1. step from cyclo[CCH2CH2CHCHCH2CH2CH]* and O* (initial state) to cyclo[CCH2CH2CHCHCH2CHCH]* and OH* (final state) on the Rh(100) facet: rev-vdW-DF2 (remark: this method missed its lab check) ΔE‡ from the separately adsorbed reactants 1.01 eV
2. reaction MoCp2Cl2* + B* → MoCp2Cl* + BCl* on Mo(110) precovered with 24.0 B per nm², 1.75 nm² cell: optB88-vdW//rev-vdW-DF2 (remark: the same calculation in rev-vdW-DF2 missed its lab check on clean surfaces' barriers; the search may have missed a lower arrangement of the layer; the path may rise further; only an estimate, as no saddle converged) ΔE‡ from the separately adsorbed reactants 1.12 eV